{"formula": "GaAlInB₅N₈", "sg": "#6", "xc": "PET-OMAD-S (machine-learned potential)", "volume [Å³ per atom]": 8.2}
{"formula": "layered lithium cobalt dioxide", "case": "ε_biax = +3% in the (0001) plane, all other strains zero", "xc": "PBE", "remark": "doubtful", "static dielectric constant": 22.0}
{"formula": "Pd₂Ni₂SiGe₃", "sg": "#6", "case": "ε_biax = -3% in the (001) plane", "xc": "PBEsol", "lattice constant a [Å]": 5.320, "lattice constant b [Å]": 3.381, "lattice constant c [Å]": 6.183, "density [g/cm³]": 8.604, "mean distance to the nearest neighbour [Å]": 2.371, "shortest distance from Ge to its first shell of neighbours [Å]": 2.380}
{"formula": "PtCu₂Al", "sg": "#12", "case": "uniaxially strained by +1% along [100]", "xc": "PBE", "volume [Å³ per atom]": 13.6}